- calcium fluoride in No. 225, zinc diffusing interstitially, path: the lowest for long-range travel, charge +2: PBEsol (remark: a rival form or path lies close; not checked against measurements) volume of migration, defined as +∂E$_{m}$/∂p 12.0 Å^3, strain derivative of the migration barrier for biaxial strain in the (001) plane (tensile positive), minimum over orientations -113 meV/%, rate of change of the diffusion barrier with equibiaxial tensile strain in the (001) plane, highest value over orientations -83 meV/%, smallest signed change in migration barrier per unit tensile strain over all orientations, uniaxial stress along [110] -48 meV/%, maximum strain derivative of the migration barrier over orientations, uniaxial stress along [110] (tensile strain positive) 5 meV/%
- carbon in No. 227, tellurium–vacancy pair moving on the carbon sublattice, path: the lowest for long-range travel, charge 0: PBEsol (remark: depends on the cell's size; the same calculation in r2SCAN missed its lab check) volume of migration, defined as +∂E$_{m}$/∂p 3.1 Å^3, strain derivative of the migration barrier for biaxial strain in the (001) plane (tensile positive), minimum over orientations -422 meV/%, rate of change of the diffusion barrier with equibiaxial tensile strain in the (001) plane, highest value over orientations 84 meV/%, smallest signed change in migration barrier per unit tensile strain over all orientations, uniaxial stress along [110] -341 meV/%, maximum strain derivative of the migration barrier over orientations, uniaxial stress along [110] (tensile strain positive) 366 meV/%
- hexagonal germania, sulfur diffusing interstitially, path: the lowest for long-range travel along one line, charge 0: HSE06 (remark: a rival form or path lies close; not checked against measurements) volume of migration, defined as +∂E$_{m}$/∂p -12.5 Å^3, biaxial strain sensitivity of the activation energy for migration, (001) plane, tension positive 79 meV/%, smallest signed change in migration barrier per unit tensile strain over all orientations, uniaxial stress along [100] 28 meV/%, maximum strain derivative of the migration barrier over orientations, uniaxial stress along [100] (tensile strain positive) 30 meV/%
- rhombohedral LaAlO3 in R-3c, F migration by the vacancy mechanism, path: the lowest for long-range travel, on O's site, paired with a vacancy of O, charge +1: PBEsol (remark: rough, as the host's stress is far from linear; a rival form or path lies close; the pair may not be bound; an unconfirmed saddle; not checked against measurements) volume of migration, defined as +∂E$_{m}$/∂p 6.4 Å^3, biaxial strain sensitivity of the activation energy for migration, (001) plane, tension positive -31 meV/%, smallest signed change in migration barrier per unit tensile strain over all orientations, uniaxial stress along [100] -71 meV/%, maximum strain derivative of the migration barrier over orientations, uniaxial stress along [100] (tensile strain positive) 60 meV/%
- theta-tantalum nitride, tungsten–vacancy pair moving on the tantalum sublattice, path: the lowest for long-range travel along one line: r2SCAN (remark: a rival form or path lies close; not checked against measurements) volume of migration, defined as +∂E$_{m}$/∂p 3.2 Å^3, biaxial strain sensitivity of the activation energy for migration, (001) plane, tension positive -118 meV/%, smallest signed change in migration barrier per unit tensile strain over all orientations, uniaxial stress along [100] -106 meV/%, maximum strain derivative of the migration barrier over orientations, uniaxial stress along [100] (tensile strain positive) 70 meV/%
- cubic scandia in No. 206, chlorine diffusing interstitially, path: the lowest for long-range travel, charge +1: r2SCAN (remark: a rival form or path lies close; not checked against measurements) volume of migration, defined as +∂E$_{m}$/∂p -4.3 Å^3, strain derivative of the migration barrier for biaxial strain in the (001) plane (tensile positive), minimum over orientations -32 meV/%, rate of change of the diffusion barrier with equibiaxial tensile strain in the (001) plane, highest value over orientations 170 meV/%, smallest signed change in migration barrier per unit tensile strain over all orientations, uniaxial stress along [110] -126 meV/%, maximum strain derivative of the migration barrier over orientations, uniaxial stress along [110] (tensile strain positive) 102 meV/%
- zirconium silicate in No. 141, fluorine–vacancy pair moving on the oxygen sublattice, path: the lowest for long-range travel, charge +1: r2SCAN (remark: a rival form or path lies close; not checked against measurements) volume of migration, defined as +∂E$_{m}$/∂p 1.4 Å^3, biaxial strain sensitivity of the activation energy for migration, (001) plane, tension positive -32 meV/%, smallest signed change in migration barrier per unit tensile strain over all orientations, uniaxial stress along [100] -80 meV/%, maximum strain derivative of the migration barrier over orientations, uniaxial stress along [100] (tensile strain positive) 49 meV/%